r2SCAN+U run on V2ZnCu4O8 (P-4, no. 81) finished: net magnetization = 0.00 μB/atom
phonons at Γ and the response to a field (r2SCAN) run on Sn2Zn2AsP3 (C2, no. 5) finished: relative permittivity ε_r (static, AMSET input) = 13.5, effective polar-mode energy E_po = 38 meV
r2SCAN+D4 run on TiSe (P-6m2, no. 187) finished: E_f = -1.31 eV per atom; vs lab value: TiSe (phase not stated): formation enthalpy = -222 kJ/mol (298.15 K, provisional value, uncertainty 42 kJ/mol, phase homogeneity range uncertain, calorimetry)
DFT (r2SCAN) run on NiBa3C6 (P6_3/m, no. 176) finished: E_f = -0.14 eV per atom
rev-vdW-DF2 run on BeB2CN4 (Cm, no. 8) finished: density = 2.28 g/cm^3, energy relative to competing phases = 84 meV per atom
r2SCAN+D4 run on Ge4S5 (Cmcm, no. 63) finished: density = 3.35 g/cm^3, energy relative to competing phases = 32 meV per atom
DFT (r2SCAN) run on ZnMoAs2(10-11) (R3m, no. 160) finished: specific surface energy = 0.68 J/m^2
DFT (r2SCAN) run on Pt2PbS3(001) (P4_12_12, no. 92) finished: specific surface energy = 0.66 J/m^2
DFT (r2SCAN) run on Fe4AsTe3 (P-43m, no. 215) finished: net magnetization = 0.00 μB/atom
DFT (r2SCAN) run on BeCo2Si (Fm-3m, no. 225) finished: max. atomic moment = 0.39 μ_B, μ_0M = 0.00 T, abs((N_↑ − N_↓)/(N_↑ + N_↓)) at E_F = 0.00 %, energy of the lowest non-ferromagnetic order relative to the ferromagnetic state = -10 meV per magnetic atom
DFT (r2SCAN) run on Ba4CaTiNb2O12 (Cm) finished: calculated band gap = 2.92 eV
r2SCAN+rVV10 run on AlScMg12Li2O16(001) (P4/mmm, no. 123) finished: specific surface energy = 1.22 J/m^2